DFT results

| crystal | symmetry | experimental value | method | result |
|---|---|---|---|---|
| LiBiTe$_2$ | R-3m, No. 166 | - | rev-vdW-DF2 | net moment 0.0 μB per atom |
| RbGaSe$_2$ | C2/m, No. 12 | - | r2SCAN | energy of formation -1.1 eV per atom |
| YZnAsO | P4/nmm, No. 129 | - | a calculation of effective masses (r2SCAN on HSE06's structure, without spin-orbit coupling) | mean hole mass 0.41 mₑ; density-of-states mass of the electrons 2.60 mₑ; electron mass in the lightest direction 0.80 mₑ; electron mass in the heaviest direction 0.93 mₑ; electrons' distance to the next band at their edge 0.11 eV; density-of-states mass of the holes 2.89 mₑ |
| RbAg$_3$Se$_2$ | C2/m, No. 12 | - | r2SCAN+rVV10 | hole mass in the heaviest direction 5.76 mₑ; holes' distance to the next band at their edge 0.25 eV; electrons' least distance to the next band, among the states near their edge 1.25 eV; holes' least distance to the next band, among the states near their edge 0.02 eV; mean mass of the heavier carrier 0.72 mₑ; contrast between the electrons' and the holes' directions 10.7 |
| Zr2N2S | P-3m1 | - | HSE06 | theoretical least direct gap 2.60 eV |
| zinc-blende beryllium polonide | - | - | r2SCAN | energy of formation -0.1 eV per atom |
| BiIn$_3$O$_6$ | R3, No. 146 | - | r2SCAN, averaged at 300 K | mean hole mass 2.63 mₑ |
| kermesite (Sb2OS2) | P-1 | density = 4.6 g/cm³ (kermesite) | r2SCAN+D4 | density 4.93 g/cm³ |
| GaAl$_4$Sb$_5$O$_{20}$ | C2/m, No. 12 | - | r2SCAN | electronic permittivity by r2SCAN 3.76 |
| Hg$_3$Ge$_3$Si$_5$O$_{17}$ | P1, No. 1 | - | r2SCAN | density 4.30 g/cm³; cohesive energy 5.22 eV/atom |
| vanadyl arsenate | P4/n, No. 85 | - | r2SCAN | net moment 0.0 μB per atom |
| RbVMoO$_6$ | P1, No. 1 | - | HSE06, of the electrons alone, at long wavelengths | refractive index 1.973; birefringence 0.164 |